Within r2SCAN, Ca2MgPt4Ga3 (#115) is found to have a Vzz at the Ca nucleus of 1.38 ×10²¹ V/m², a quadrupole asymmetry parameter for calcium of 0.25, a size of the Ca NMR quadrupolar coupling CQ of 1.37 MHz, a highest nuclear quadrupole resonance frequency of calcium of 0.291 MHz, a Vzz at the Mg nucleus of 0.08 ×10²¹ V/m² and a quadrupole asymmetry parameter for magnesium of 0.00. ScCuZn3 (#11) was studied in r2SCAN, where its Sc 3d partial density of states at the Fermi level per eV per Sc atom equals 0.82, its Cu 3d partial density of states at the Fermi level per eV per Cu atom equals 0.062 and its Zn 3d partial density of states at the Fermi level per eV per Zn atom equals 0.009. Within r²SCAN+rVV10, AlP3N3HBr4Cl6 (#2) is found to have an elastic constant C11 of 15.8 GPa, an elastic constant C12 of 7.0 GPa, an elastic constant C13 of 3.1 GPa, an elastic constant C22 of 17.9 GPa, an elastic constant C23 of 6.2 GPa and an elastic constant C33 of 16.7 GPa. Ba3V2S7 (#173) was studied in r²SCAN+rVV10 shifted to the HSE06 gap, where its refractive index at 589 nm (E ⊥ c) equals 2.68 and its refractive index along the c axis at 589 nm equals 1.19. Within r2SCAN, EuV2O6(IO3) (Pbcm) is found to have an enthalpy of formation of -2.10 eV/atom. La2Rh3Sb2 (#199) was studied in r2SCAN, where its ε1 at 633 nm equals 1.1 and its imaginary part of the dielectric constant at a wavelength of 633 nm equals 15. Within r2SCAN, V2SnC MAX phase (#194) is found to have an atomic volume of 13.5 Å³ per atom. C4H10Cl4S2Te (#4) was studied in r²SCAN+SOC, where its spin-splitting energy ΔE (VB) equals 6 meV, its spin-orbit-induced spin splitting in the conduction band equals 22 meV and its conduction-band spin-splitting coefficient α equals 0.15 eV Å. Within r2SCAN, Ta2Nb5Pd (#139) is found to have a nearest-neighbour Nb–Nb distance of 2.83 angstrom, a nearest-neighbour bond length d(Nb–Pd) of 2.83 angstrom and a nearest-neighbour bond length d(Ta–Nb) of 2.83 angstrom. Li3AmP2 (#164) was studied in r2SCAN, where its Am 6d orbital occupancy per atom equals 2.2, its Am 5f orbital occupancy per atom equals 6.5, its occupied Am 5f band center relative to the Fermi level equals -0.61 eV, its P 3p orbital occupancy per atom equals 4.2 and its occupied P 3p band center relative to the Fermi level equals -2.10 eV. Within r2SCAN, YNiIr2Si2 (#74) is found to have a nearest-neighbour bond length d(Ni–Si) of 2.33 angstrom, a nearest-neighbour bond length d(Ir–Si) of 2.43 angstrom and a nearest-neighbour bond length d(Y–Ir) of 3.02 angstrom. Within r²SCAN+rVV10 shifted to the HSE06 gap, Rb2Pu2TiSe6 (C2/m) is found to have a refractive index at 589 nm for light polarized at 21° to b of 2.28, a principal refractive index at 589 nm (21° from a) of 2.48 and a 589 nm index of refraction with vibration direction nearly normal to (001) of 2.41.